Computed values

At the DFT (r2SCAN) level, a Ga atom (bonded to 5 O; 3.53 Å from the defect) at an O vacancy holding one H (charge -1; as H on metal; the missing O was bonded to 2 Ga and 1 Zn; nearest metals In at 2.0 Å, In at 2.1 Å, In at 2.4 Å, Ga at 2.8 Å and Ga at 3.5 Å) in amorphous form of InGaZnO4 (remark: such values missed their lab check; a learned potential made the glass; it may ionize in a larger cell; metals trap two of the electrons, and in HSE06 such forms are almost never as stable as charge +1) shows a nuclear quadrupole coupling constant C_Q of ⁷¹Ga of 29.8 MHz and an electric-field-gradient (EFG) asymmetry η of 0.30.

At the LAK on r2SCAN geometries level, a Ga atom (bonded to 5 O; 3.78 Å from the defect) at an O vacancy (charge 0; the missing O was bonded to 2 In and 1 Ga; nearest metals Ga at 1.6 Å, In at 1.8 Å, In at 1.9 Å, In at 3.1 Å and Ga at 3.3 Å) in amorphous oxide with a metal composition of In:Ga:Zn = 4:2:3 (remark: such values missed their lab check; a learned potential made the glass) shows a nuclear quadrupole coupling constant C_Q of ⁷¹Ga of -21.2 MHz.

According to DFT (r2SCAN), a Ga atom (bonded to 4 O; 3.65 Å from the defect) at interstitial H (charge -1; as H on metal; nearest metals Ga at 1.6 Å, Zn at 2.5 Å, Ga at 2.7 Å, In at 2.9 Å and In at 3.3 Å) in amorphous oxide with a metal composition of In:Ga:Zn = 1:4:1 (remark: such values missed their lab check; a learned potential made the glass; usually not the lowest form at this charge; the sign means little, as η is near 1) has a nuclear quadrupole coupling constant C_Q of ⁷¹Ga of 7.0 MHz and an electric-field-gradient (EFG) asymmetry η of 1.

According to HSE06 on r2SCAN geometries, a Ga atom (bonded to 4 O; 2.98 Å from the defect) at interstitial H (charge -1; as H on metal; nearest metals Zn at 1.7 Å, In at 1.9 Å, Zn at 2.5 Å, Ga at 3.0 Å and In at 3.1 Å) in amorphous oxide with a metal composition of In:Ga:Zn = 3:1:1 (remark: such values missed their lab check; a learned potential made the glass; usually not the lowest form at this charge) has a nuclear quadrupole coupling constant C_Q of ⁷¹Ga of 11.8 MHz.

At the HSE06 on r2SCAN geometries level, a Ga atom (bonded to 4 O; 2.64 Å from the defect) at interstitial H (charge -1; as a hydroxyl; nearest metals In at 2.6 Å, In at 2.6 Å, Ga at 2.6 Å, In at 3.0 Å and In at 3.1 Å) in amorphous oxide with a metal composition of In:Ga:Zn = 2:1:1 (remark: such values missed their lab check; a learned potential made the glass; it may ionize in a larger cell; metals trap two of the electrons, and in HSE06 such forms are almost never as stable as charge +1; includes a lasting rearrangement of the glass) shows a nuclear quadrupole coupling constant C_Q of ⁷¹Ga of -11.7 MHz.

At the HSE06 on r2SCAN geometries level, a Ga atom (neighbours O at 1.84, 1.85 and 1.87 Å; H at 1.56 Å; nearest metal Ga at 2.96 Å; 1.56 Å from the defect) at an O vacancy holding two H (charge 0; as two H on metals; the missing O was bonded to 4 Ga; nearest metals Ga at 1.6 Å, Ga at 2.1 Å, Ga at 2.3 Å, Ga at 2.3 Å and Ga at 3.2 Å) in a-In-Ga-O (cation ratio In:Ga = 1:2) (remark: such values missed their lab check; a learned potential made the glass) shows a nuclear quadrupole coupling constant C_Q of ⁷¹Ga of -16.5 MHz and an electric-field-gradient (EFG) asymmetry η of 0.45.

According to LAK on r2SCAN geometries, a Ga atom (bonded to 5 O at 1.87 to 2.22 Å) in amorphous oxide with a metal composition of In:Ga:Zn = 1:3:2 (quenched sample no. 2, free of defects) (remark: such values missed their lab check; a learned potential made the glass) has a nuclear quadrupole coupling constant C_Q of ⁷¹Ga of 39.1 MHz.

According to r2SCAN with semicore states, a Ga atom (bonded to 5 O at 1.82 to 1.99 Å) in amorphous oxide with a metal composition of In:Ga:Zn = 1:2:1 (quenched sample no. 1, free of defects) (remark: such values missed their lab check; a learned potential made the glass) has a nuclear quadrupole coupling constant C_Q of ⁷¹Ga of -17.0 MHz.

According to LAK on r2SCAN geometries, a Ga atom (bonded to 5 O; to 4 O without the defect; 1.83 Å from the defect) at an O vacancy (charge +2; the missing O was bonded to 3 Ga; nearest metals Ga at 1.8 Å, Ga at 2.2 Å, Ga at 2.4 Å, Ga at 2.4 Å and Ga at 3.2 Å) in amorphous form of Ga2O3 (remark: such values missed their lab check; a learned potential made the glass; includes a lasting rearrangement of the glass) has a nuclear quadrupole coupling constant C_Q of ⁷¹Ga of -6.2 MHz.

According to LAK on r2SCAN geometries, a Ga atom (neighbours O at 1.82, 1.87, 1.91 and 1.96 Å; nearest metal Zn at 2.85 Å; 2.78 Å from the defect) at an O vacancy (charge +2; the missing O was bonded to 1 In and 2 Ga; nearest metals Ga at 2.6 Å, In at 2.7 Å, Ga at 2.8 Å, Zn at 3.3 Å and Ga at 3.3 Å) in amorphous oxide with a metal composition of In:Ga:Zn = 2:1:2 (remark: such values missed their lab check; a learned potential made the glass) has a nuclear quadrupole coupling constant C_Q of ⁷¹Ga of 35.0 MHz and an electric-field-gradient (EFG) asymmetry η of 0.60.

According to LAK on r2SCAN geometries, a Ga atom (bonded to 4 O; 3.57 Å from the defect) at interstitial H (charge -1; as H on metal; nearest metals Zn at 1.6 Å, Ga at 2.2 Å, Ga at 2.4 Å, Ga at 2.9 Å and Ga at 3.0 Å) in a-Ga-Zn-O (cation ratio Ga:Zn = 1:1) (remark: such values missed their lab check; a learned potential made the glass; usually not the lowest form at this charge; the sign means little, as η is near 1) has a nuclear quadrupole coupling constant C_Q of ⁷¹Ga of 13.7 MHz.